Calculations on a surface Mo atom (bonded to 10 Mo, and to As of the adsorbate; 0.1 Å above the adsorbate-free surface's top heavy atom) beside intact adsorbed AsH3 on bare Mo(110) surface (0.89 nm⁻² coverage) with r²SCAN+rVV10 (remark: at best metastable, as a reacted form is lower) yield a Mo-Mo bond length (min) of 2.72 angstrom, a largest bond length d(Mo–Mo) of 3.16 angstrom and a Mo–As bond length to the adsorbate of 2.59 angstrom.